{"formula": "3C-SiC", "sg": "F-43m", "case": "interstitial Zn, charge +2, no free-carrier scattering, 1e20 defects/cm³", "xc": "r2SCAN + T-matrix and Boltzmann transport", "remark": "this method missed its lab check on dopants that give free carriers; the defect's scattering is probably a little low", "average rate of phonon scattering by defects at 2 THz [ns⁻¹]": 0.59, "average rate of phonon scattering by defects at 3 THz [ns⁻¹]": 4.6, "average rate of phonon scattering by defects at 4 THz [ns⁻¹]": 35, "average rate of phonon scattering by defects at 6 THz [ns⁻¹]": 260, "average rate of phonon scattering by defects at 8 THz [ns⁻¹]": 91, "average rate of phonon scattering by defects at 12 THz [ns⁻¹]": 130}
{"formula": "clean (001) face of TiSi2 in the C54 structure", "case": "surface Ti atom (bonded to H and 8 Si; level with the adsorbate-free surface's top heavy atom) beside intact adsorbed SiH2Cl2, surface coverage 0.64 nm⁻²", "xc": "r2SCAN+rVV10", "remark": "the thin slab distorts; the surface is metastable, as it has a lower form; at best metastable, as a reacted form is lower", "interatomic distance between bonded Ti and H atoms [angstrom]": 1.98, "smallest bonded Ti–Si distance [angstrom]": 2.55, "distance from Ti to its farthest bonded Si neighbor [angstrom]": 2.89}
{"formula": "freestanding ZrO2 membrane with (100) faces and 6 cation layers, derived from the centrosymmetric Pbcn polymorph", "case": "planes indexed in a 5.0 × 5.6 × 5.2 Å lattice, strained by +3% along both in-plane axes, bare surfaces", "xc": "r2SCAN+rVV10", "remark": "the same calculation in HSE06 missed its lab check; the Pbcn crystal isn't quite a minimum; the k-mesh can miss a band edge", "bulk-referenced ionization potential (average of the two surfaces) [eV]": 7.90}
{"formula": "a Si dangling bond (backed by two Si and one O) near the interface of Al2O3 on Si(001)", "case": "0.6 Å into the Si from interface 1, the upper (001) face of Si against Al2O3, total charge 0, reaction: Si• + H2O → Si-OH + H", "xc": "RPBE", "remark": "one path at one site in one model; the released atom ends up bonded, not free; an end point may not be fully relaxed; not checked against measurements", "EFS relative to neutral DB + H2O(g) [eV]": 0.18}
{"formula": "a-In–Ga–Zn–O with cation ratio In:Ga:Zn = 1:3:2", "case": "Zn atom (bonded to 4 O; 3.35 Å from the defect) at an O vacancy (charge +2; the missing O was bonded to 1 In and 2 Ga; nearest metals Ga at 2.2 Å, In at 2.6 Å, Ga at 3.0 Å, Zn at 3.4 Å and In at 3.5 Å)", "xc": "HSE06 on r2SCAN geometries", "remark": "such values missed their lab check; a learned potential made the glass; includes a lasting rearrangement of the glass", "C_Q (e²qQ/h) of ⁶⁷Zn [MHz]": 19.5}
{"formula": "a-In–Ga–Zn–O with cation ratio In:Ga:Zn = 1:2:1", "case": "Zn atom (neighbours O at 1.92, 1.96, 1.97 and 2.10 Å; nearest metal Ga at 2.89 Å; 4.57 Å from the defect) at an O vacancy (charge +1; the missing O was bonded to 1 In and 2 Ga; nearest metals Ga at 1.7 Å, In at 2.7 Å, Ga at 2.9 Å, Ga at 3.0 Å and Zn at 3.1 Å)", "xc": "LAK on r2SCAN geometries", "remark": "not checked against measurements; a learned potential made the glass; the isotropic part lacks core polarization; this form is never the stable one in HSE06", "zinc-67 isotropic hyperfine constant [MHz]": 9.6, "smallest-magnitude principal value of the ⁶⁷Zn hyperfine tensor [MHz]": 8.7, "intermediate-magnitude principal value of the ⁶⁷Zn hyperfine tensor [MHz]": 9.1, "largest-magnitude principal value of the ⁶⁷Zn hyperfine tensor [MHz]": 11.0}
{"formula": "amorphous Al2O3 on amorphous InGaZn4O7", "case": "O atom (bonded to 1 Al at 1.78 Å, 1 Ga at 1.84 Å and 1 Zn at 2.03 Å; 3.4 Å from the defect's centre; 1.2 Å into the amorphous InGaZn4O7 from the interface) at an O vacancy with added NH (charge 0; at the interface) in a stack", "xc": "PBEsol ΔSCF on HSE06 geometries", "remark": "atoms' shifts narrowly missed their lab check; one small model of the interface; includes a wider rearrangement of the stack; atoms move off their sites", "O 1s chemical shift relative to the same atom in the absence of the defect [eV]": -1.22, "initial-state term of ΔEB(O 1s) relative to the same atom in the defect-free model [eV]": -1.39, "final-state (screening) contribution to the O 1s binding energy shift relative to the same atom in the defect-free structure [eV]": 0.17}
{"formula": "the gas-phase reaction [Pb(OtBu)2]2 → 2 Pb(OtBu)2", "xc": "a collision-limit estimate on ωB97M(2)//PBE0-D3(BJ)", "remark": "not checked against measurements", "upper-limit estimate of log10(k∞ / s⁻¹) at T = 200 °C": 0.8, "upper-limit estimate of log10(k∞ / s⁻¹) at T = 300 °C": 4.2, "upper-limit estimate of log10(k∞ / s⁻¹) at T = 400 °C": 6.7}
{"formula": "a-In–Ga–Zn–O with cation ratio In:Ga:Zn = 3:1:1", "case": "O atom (bonded to 3 In; 2.71 Å from the defect) at interstitial H (charge -1; as a hydroxyl; nearest metals In at 2.5 Å, Zn at 2.7 Å, In at 2.7 Å, In at 2.8 Å and In at 3.1 Å)", "xc": "LAK on r2SCAN geometries", "remark": "such values missed their lab check; a learned potential made the glass; it may ionize in a larger cell; metals trap two of the electrons, and in HSE06 such forms are almost never as stable as charge +1; includes a lasting rearrangement of the glass", "C_Q(¹⁷O) [MHz]": 4.71}
{"formula": "isolated system of one neutral chlorine atom and one neutral cobalt atom", "case": "lowest potential curve found, separated-atom asymptote set to zero", "xc": "scalar-relativistic PBE0", "remark": "not checked against measurements", "interatomic potential at 0.2 Å [eV]": 8737.5, "interatomic potential at 0.25 Å [eV]": 5465.7, "interatomic potential at 0.3 Å [eV]": 3569.5, "interatomic potential at 0.35 Å [eV]": 2398.3, "interatomic potential at 0.4 Å [eV]": 1660.0, "interatomic potential at 0.45 Å [eV]": 1189.1}
{"formula": "α-Al2O3", "case": "Re-on-Al substitution", "xc": "G0W0 from r2SCAN + r2SCAN relaxation energies", "remark": "spin-orbit coupling matters here, and is left out; less sure for a partly filled d or f shell; the host's gap may be too narrow; not converged with the cell's size; not checked against measurements", "double acceptor level (-/2-) above Ev [eV]": 7.94}
{"formula": "clean Ge-terminated Si(001)-(2×1)", "case": "reaction Ga (adatom) + Ge (top layer) → Ga (top layer) + Ge (adatom) (incorporation of an adatom), 2.36 nm² surface cell", "xc": "HSE06-D3(BJ)//r2SCAN+rVV10", "remark": "not checked against measurements", "ΔE of incorporation (negative = energetically favorable) [eV]": 0.14}
{"formula": "amorphous oxide of Ga and Zn in the atomic ratio 1:1", "case": "interstitial H (charge 0; as H on metal; nearest metals Zn at 1.7 Å, Zn at 1.9 Å, Ga at 3.1 Å, Zn at 3.4 Å and Ga at 3.6 Å)", "xc": "r2SCAN meta-GGA", "remark": "not checked against measurements; a learned potential made the glass; the structure isn't a minimum in HSE06; this form is never the stable one in HSE06", "RMS field spread σB of the whole In, Ga and H EPR hyperfine pattern about its center of gravity [mT]": 12.5, "residual In, Ga and H hyperfine-induced ESR width without the dominant nucleus (SD of the full spectrum about its centre) [mT]": 2.0, "PR_spin (fraction of cell, ≈160 atoms)": 0.048}
{"formula": "elementary step SiH3N(C(CH3)(NCH3))(CH3)* → SiH3* + Me-amd* on the (10-11) surface of ruthenium", "case": "Me-amd: N,N'-dimethylacetamidinate", "xc": "harmonic transition-state theory on r2SCAN+rVV10//rev-vdW-DF2", "remark": "the same calculation in rev-vdW-DF2 missed its lab check on barriers; it probably has a faster way to split; only an estimate, as no saddle converged; a reactant or product has no intact minimum", "log10 of the reverse rate constant in s⁻¹ at 300 °C, per site at unit coverages": -26.8}
{"formula": "Lu-doped wurtzite GaN with Lu on 16.7% of cation sites", "case": "(0001) film, equibiaxial strain +2%, one SQS realization, cell contents Ga40Lu8N48", "xc": "DFT-LDA", "remark": "not checked against measurements", "lattice parameter a [angstrom]": 3.302, "c [angstrom]": 5.107}
{"formula": "TiAl", "sg": "P4/mmm, tetragonal", "case": "suspended (110)-oriented film, 0.42 nm in thickness,, indices of the four-atom cell, 3 atomic layers, both faces Al-terminated, 300 K, current along [1-10]", "xc": "r2SCAN meta-GGA", "remark": "not checked against measurements", "ballistic conductance per unit width G/W [G₀/nm]": 3.88, "ballistic conductance per unit area [×10¹⁵ S/m²]": 0.713, "bulk-normalized ballistic conductance per area": 0.848, "CRTA conductivity divided by the bulk value at identical τ": 0.996}